First-principles data

We ran HSEsol on a nanosheet of LiH$_{2}$N and found that its valence band maximum below the vacuum level is 5.25 eV. We ran r2SCAN meta-GGA on the (010) surface of Hg2Zn3Se4Te (Imm2) (6.3 Å film) and found that its valence band maximum below the vacuum level is 5.02 eV. When a neutral vacancy on the tellurium sublattice (site 6 of 6) in a sheet of Ga$_{2}$InTe$_{3}$ (calculated in a cell of 36 atoms) is calculated with HSE06 hybrid DFT, the valence band maximum below the vacuum level is 5.47 eV. We ran HISS on Br substituting for Se in a sheet of Mo2S2SeTe (1 in 6) (remark: doubtful) and found that its valence band maximum below the vacuum level is 5.05 eV. We ran TASK on the (110) surface of HfNH (F-43m) (10.4 Å film) and found that its valence band maximum below the vacuum level is 4.33 eV. When the (11$\bar{2}$0) surface of Bi$_{2}$CdK$_{4}$ (R$\bar{3}$m, #166) (15.2 Å thick) is calculated with GGA-PBEsol, the valence band maximum below the vacuum level is 3.11 eV. When the (001) surface of lead(II) zirconate (P2$_{1}$/c, #14) (11.3 Å thick) is calculated with GGA-PBEsol, the valence band maximum below the vacuum level is 5.69 eV. When a nanosheet of TaS$_{2}$H (R3m, #160) (1L) is calculated with TASK, the valence band maximum below the vacuum level is 6.93 eV. We ran HSEsol on a thin (110)-oriented layer of Pb$_{3}$S$_{2}$I$_{2}$ (thickness: approx. 12 Å, indexing: ordered cell) and found that its valence band maximum below the vacuum level is 5.78 eV. When the (010) surface of Zn$_{2}$SrF$_{6}$ (C2/m, #12) (4.0 Å thick) is calculated with r2SCAN+SOC, the valence band maximum below the vacuum level is 8.04 eV. When the (100) surface of cristobalite-type germanium(IV) oxide (P4$_{1}$2$_{1}$2, #92) (5.0 Å thick) is calculated with r2SCAN+rVV10, the valence band maximum below the vacuum level is 8.77 eV. We ran HSE06 hybrid DFT on the (001) surface of YRuO4 (P21/c) (7.2 Å film) and found that its valence band maximum below the vacuum level is 5.03 eV.